{"compound": "VGaF₆", "space_group": "P-1, triclinic", "method": "DFT-PBEsol", "magnetic moment [μB per atom]": 0.2}
{"compound": "Ni₂PtF₈", "space_group": "C2/m, monoclinic", "system": "(110) slab, 10.8 Å thick film", "method": "DFT-HSE06", "remark": "not the ground state", "magnetic moment [μB per atom]": 0.4}
{"compound": "ZrCoC", "space_group": "P-62m, hexagonal", "system": "(10-10) slab, 10.3 Å thick film", "method": "DFT-r2SCAN", "magnetic moment [μB per atom]": 0.3}
{"compound": "GdCu2In", "system": "(110) film, about 9 Å thick", "method": "PBEsol+SOC", "magnetic moment [μB per atom]": 1.8}
{"compound": "orthorhombic perovskite NaCoF₃", "system": "(100) slab, 8.4 Å thick film", "method": "r²SCAN+rVV10", "remark": "not the ground state", "magnetic moment [μB per atom]": 0.6}
{"compound": "TbAg₂Si₂", "space_group": "I4/mmm, tetragonal", "system": "(100) slab, 4.1 Å thick film", "method": "mBEEF", "magnetic moment [μB per atom]": 1.2}
{"compound": "W₂VSnS₈", "space_group": "Imm2, orthorhombic", "method": "DFT (LDA)", "magnetic moment [μB per atom]": 0.1}
{"compound": "SrCaRuCuO6", "space_group": "R3", "method": "PBEsol+SOC", "magnetic moment [μB per atom]": 0.1}
{"compound": "Pr₂Fe₂O₃Se₂", "space_group": "I4/mmm, tetragonal", "method": "PBEsol+SOC", "magnetic moment [μB per atom]": 1.2}
{"compound": "Pu3Ga", "space_group": "Pm-3m", "system": "(111) surface, 5.1 Å film", "method": "DFT (LDA)", "remark": "not the ground state", "magnetic moment [μB per atom]": 4.2}
{"compound": "TaCo₄Al₃", "space_group": "I4/mmm, tetragonal", "system": "(100) slab, 6.1 Å thick film", "method": "r²SCAN+rVV10", "magnetic moment [μB per atom]": 0.3}
{"compound": "Fe₂PtNi₉", "space_group": "Cmmm, orthorhombic", "method": "DFT-r2SCAN", "magnetic moment [μB per atom]": 1.1}
{"compound": "NaPrS₂", "space_group": "R-3m, rhombohedral", "system": "(11-20) slab, 4.1 Å thick film", "method": "DFT-PBEsol", "magnetic moment [μB per atom]": 0.5}
{"compound": "Ir₂NiO₆", "space_group": "P4₂/mnm, tetragonal", "method": "DFT-r2SCAN", "magnetic moment [μB per atom]": 0.2}
{"compound": "Gd2S3", "space_group": "Pnma", "system": "(001) surface, 22.6 Å film", "method": "DFT-r2SCAN", "magnetic moment [μB per atom]": 2.8}
{"compound": "FeCo₄Ge", "space_group": "C2/m, monoclinic", "system": "(110) slab, 12.6 Å thick film", "method": "DFT-PBEsol", "magnetic moment [μB per atom]": 1.3}